First-principles data

## elementary step SiBrCl₂* → SiCl₂* + Br* on Si-terminated MoSi₂(101̄1) (hexagonal phase)
rev-vdW-DF2 results
remark: not checked against measurements; the surface itself rearranges
reaction energy with each species adsorbed separately: -0.96 eV

## H loss from C₆H₆* to give H* and cyclic CCHCHCHCHCH* on Ru(101̄5)
rev-vdW-DF2 results
remark: not checked against measurements
reaction energy with each species adsorbed separately: -0.25 eV

## Al(N(CH₃)₂)3I* → Al(N(CH₃)₂)2I* + N(CH₃)₂* on the Al/Sc-terminated Al₃Sc(111) surface
r²SCAN+rVV10//rev-vdW-DF2 results
remark: this method puts whole depositions too far uphill
reaction energy with each species adsorbed separately: -0.12 eV

## surface reaction RhH(PF₃)₄_ads → RhH(PF₃)₃_ads + PF₃_ads over Rh(111)
rev-vdW-DF2 results
remark: this method puts whole depositions too far uphill; an adsorbed state has a lower form, perhaps behind a barrier
reaction energy with each species adsorbed separately: -2.45 eV

## Re(0001) with 5.7 Cl/nm² on the terrace, etch step *ReCl2 + *Cl → ReCl3(g) (the Re is an adatom, and takes Cl from the terrace), periodic surface cell, 1.05 nm² in area
rev-vdW-DF2//r²SCAN+rVV10 results
remark: not checked against measurements
energy of reaction to the adsorbed products, desorption energy not included: 0.61 eV
ΔE_rxn with the product adsorbed in its lowest-energy form found: 0.38 eV

## clean TiN (100) facet, reaction SiMe3(NHSiMe3) → C6H18NSi2* + H* (by C-H scission, with the H going to the surface's N; SiMe3(NHSiMe3) = hexamethyldisilazane), 1.16 nm² of surface per supercell
rev-vdW-DF2//r²SCAN+rVV10 results
remark: not checked against measurements
energy change of reaction from isolated reactants to adsorbed products: 0.15 eV

## decomposition of CH₂C(CH)N* into CH₂CCH* and N* over Ni/Si-terminated NiSi(010) (lattice constants ordered b < a < c)
rev-vdW-DF2 results
remark: not checked against measurements
reaction energy with each species adsorbed separately: -0.86 eV

## F* + SiH₄* → HF* + SiH₃* on Ru/Si-terminated CsCl-type RuSi(110)
rev-vdW-DF2 results
remark: not checked against measurements
reaction energy with each species adsorbed separately: 0.86 eV

## surface reaction CH₂C(O)CHN(CH₂)CH₂O_ads → CH₂NCHC(CH₂)O_ads + HCHO_ads over Cu(111)
r²SCAN+rVV10//rev-vdW-DF2 results
remark: not checked against measurements
reaction energy with each species adsorbed separately: 0.66 eV

## the reaction CCN* → C2* + N* on Al-terminated Al3Ti(110)
rev-vdW-DF2 results
remark: not checked against measurements
reaction energy with each species adsorbed separately: 0.16 eV

## amorphous Ta₂O₅ surface bearing 4.7 OH groups per nm², reaction O-[C5H13O2Si]* + MoO2Cl2 → O-MoO2Cl* + [C5H13O2Si]Cl at a full inhibitor layer of trimethoxy(propyl)silane (bound by Si(nPr)(OMe)3 + H* → SiC5H13O2* + CH4O; 1.6 per nm²), less one molecule per cell,, 1.27 nm² of surface per supercell
rev-vdW-DF2//r²SCAN+rVV10 results
remark: not checked against measurements; one patch of a glass that a learned potential made; the slab has a lower form
energy change of reaction from isolated reactants to adsorbed products: 0.00 eV

## bond scission in adsorbed CH₃C yielding CH₂C* + H* on the Si/Ti-terminated (131) plane of the C54 polymorph of TiSi₂ (Miller indices for a < b < c)
RPBE//rev-vdW-DF2 results
remark: not checked against measurements
reaction energy with each species adsorbed separately: 0.22 eV

## Cu2O(100) with 5.6 bridging OH per nm² (a model of copper's native oxide), reaction [C2H5O]* + Hf(NMe2)4 → NMe2* + [C2H5O]Hf(NMe2)3 (Hf(NMe2)4 = tetrakis(dimethylamido)hafnium) at a full inhibitor layer of ethanol (bound by EtOH + OH* → C2H5O* + H2O; 5.6 per nm²), 1.43 nm² cell
HSE06-D3(BJ)//r²SCAN+rVV10 results
remark: not checked against measurements
energy of the separated products relative to the separated reactants: 0.58 eV

## clean (110) facet of W, reaction MoOCl4 → MoCl2* + O* + Cl* + Cl* (in which further bonds part too), 1.13 nm² of surface per supercell
rev-vdW-DF2//r²SCAN+rVV10 results
remark: not checked against measurements
E(adsorbed products) − E(separated reactants), with the surface annealed: -7.86 eV

## otherwise clean Si(001)-2×1, reaction SiHCl* → SiCl* + H* (decomposition of an adsorbed fragment; the group's H moves to a surface Si atom that is bonded to its site) bridging neighbouring atoms of two dimers in one row (Si and Si), 2.36 nm² cell
HSE06-D3(BJ)//r²SCAN+rVV10 results
remark: not checked against measurements; a state with two lone dangling bonds may have a lower, spin-polarized form; its electronic state is in doubt
energy change of the reaction: -0.02 eV

## Ta(cyclo[CCHCHCHCH])* → Ta* + cyclo[CCHCHCHCH]* on Al-terminated Al₃Ta(110)
optB88-vdW//rev-vdW-DF2 results
remark: this method puts whole depositions too far uphill
reaction energy with each species adsorbed separately: 2.08 eV

## AlN(0001) with a mixed 3:1 NH₂:NH₃ termination, one group on every top Al atom, reaction N-H* + Hf(NMe2)4 → N-Hf(NMe2)3* + HNMe2 (Hf(NMe2)4 = tetrakis(dimethylamido)hafnium), 1.00 nm² of surface per supercell
rev-vdW-DF2//r²SCAN+rVV10 results
remark: not checked against measurements; includes a surface proton's move; the polar slab has an unscreened field
energy of the separated products relative to the separated reactants: -0.94 eV

## a-Si₃N₄ with 4.3 NH₂/nm² and 4.3 NH/nm², reaction [C2H3O2]* + RuCpEt(CO)2 → [C2H3O2]Ru(C5H5)Et(CO)* + CO (RuCpEt(CO)2 = dicarbonyl(cyclopentadienyl)(ethyl)ruthenium) at a full inhibitor layer of acetic acid (bound by AcOH + NH2* → C2H3O2* + NH3; 4.3 per nm²), 1.16 nm² of surface per supercell
rev-vdW-DF2//r²SCAN+rVV10 results
remark: not checked against measurements; its edge-sharing tetrahedra may be unusually reactive; one patch of a glass that a learned potential made; the separated products may be too high; the slab has a lower form
energy of the separated products relative to the separated reactants: 1.32 eV

## Ir(211) surface reaction between an adsorbed hfac ligand and NH₃* that produces H(hfac)* and NH₂*, Hhfac: hexafluoroacetylacetone (enol), hfac: hexafluoroacetylacetonate
RPBE//rev-vdW-DF2 results
remark: not checked against measurements
reaction energy with each species adsorbed separately: 0.01 eV

## CH₂C(CH₂)NH₂* decomposition to CH₂C(CH)NH₂* + H* over Mo/N-terminated β-Mo₂N(001)
rev-vdW-DF2 results
remark: not checked against measurements; the program warned about an electronic state
reaction energy with each species adsorbed separately: -0.22 eV

## reaction acac* + HI* → Hacac* + I* on Ni(111), Hacac: acetylacetone (enol), acac: acetylacetonate
rev-vdW-DF2 results
remark: not checked against measurements
reaction energy with each species adsorbed separately: -1.53 eV

## amorphous SiOCN with 11% H (modelled as Si40O40N18C10H14), reaction Si-O + H2O → Si-OH + H-O of one molecule with one Si-O bond, lowest found in a search over such bonds
PBE0-D3(BJ) on r²SCAN+rVV10 geometries results
remark: the same calculation in r2SCAN+rVV10 missed its lab check on reaction energies; the glass is a bond-switching model
energy of reaction from the separated gas molecule and glass, negative when energetically favored: -1.18 eV

## uncovered amorphous InGaZnO₄ surface, etch step HBr(g) → Br (on 2 Zn) + H (on 1 O) (HBr splitting its H-Br bond, starting over In and O), periodic surface cell, 1.16 nm² in area
r²SCAN+rVV10 results
remark: not checked against measurements; one patch of a glass that a learned potential made
reaction energy from the separated reactants to the product: -2.82 eV

## bond scission of adsorbed CHCNH₂ that gives CCNH₂* and H* on cobalt (0001)
RPBE//rev-vdW-DF2 results
remark: not checked against measurements
reaction energy with each species adsorbed separately: 0.32 eV

## hydroxylated monoclinic ZrO2(-111), with 4.5 bridging OH per nm², reaction Si(nPr)(OMe)3 → Si(nPr)(OMe)2* + OMe* (Si(nPr)(OMe)3 = trimethoxy(propyl)silane), 1.33 nm² cell
HSE06-D3(BJ)//r²SCAN+rVV10 results
remark: not checked against measurements
energy change of reaction from isolated reactants to adsorbed products: -2.13 eV

## the reaction SiH2I* → SiHI* + H* on Si-terminated NbSi2(10-12)
r²SCAN+rVV10//rev-vdW-DF2 results
remark: not checked against measurements; a bond is so stretched that an adsorbate may be little more than its pieces
reaction energy with each species adsorbed separately: -0.26 eV

## bond scission of adsorbed MoOF₂ that gives MoOF* and F* on molybdenum (111)
rev-vdW-DF2 results
remark: this method puts whole depositions too far uphill
reaction energy with each species adsorbed separately: 0.10 eV

## MgSiO₃ in the amorphous state, reaction Si-O + H2O → Si-OH + H-O of one molecule with one Si-O bond, at one 1.6 Å bond between the attacked Si (bonded to 4 O) and the leaving O (bonded to 1 Si and 3 Mg, at 116°, 118° and 139° to the bond), selected for its low transition state
rev-vdW-DF2 on r²SCAN+rVV10 geometries results
remark: the same calculation in r2SCAN+rVV10 missed its lab check on reaction energies; a learned potential made the glass; other bonds change too; the search is unsure in glasses with a metal; the attacked bond doesn't fully break; counted from a lower form of the glass
energy of reaction from the separated gas molecule and glass, negative when energetically favored: -0.07 eV

## Ir(CO)₂ dissociation into Ir(CO) and CO on the Si-terminated (011) surface of IrSi (lattice axes b < a < c)
RPBE//rev-vdW-DF2 results
remark: this method puts whole depositions too far uphill
reaction energy with each species adsorbed separately: 0.55 eV

## clean (111) facet of Pt, reaction SiMe3(NMe2) → SiMe3* + NMe2* (SiMe3(NMe2) = (dimethylamino)trimethylsilane), 1.07 nm² of surface per supercell
RPBE//r²SCAN+rVV10 results
remark: not checked against measurements; its electronic state is in doubt
E(adsorbed products) − E(separated reactants), with the surface annealed: 0.49 eV

## cleavage of one H atom from adsorbed CH₃CH₂CH₂C to form CH₃CH₂CHC* and H* on the Sc/Si termination of ScSi(010) (axes chosen so that c < a < b)
r²SCAN+rVV10//rev-vdW-DF2 results
remark: not checked against measurements; the program warned about an electronic state
reaction energy with each species adsorbed separately: -0.06 eV

## amorphous SiO₂ with 4.1 OH groups per square nanometer, reaction O-H* + O-Hf(MeCp)2(OMe)* → (O)2Hf(MeCp)2* + MeOH (later ligand exchange; following O-H* + Hf(MeCp)2Me(OMe) → O-Hf(MeCp)2(OMe)* + CH4; the grafted Hf is bonded to one O of the surface), slab model with a 1.45 nm² lateral cell
HSE06-D3(BJ)//r²SCAN+rVV10 results
remark: not checked against measurements; one patch of a glass that a learned potential made
energy of reaction to the separated products: 1.00 eV
reaction energy to separated products at the most favorable site found: 0.58 eV
E_rxn, adsorbed final state, no desorption: 0.69 eV
desorption energy of the gas-phase product: 0.31 eV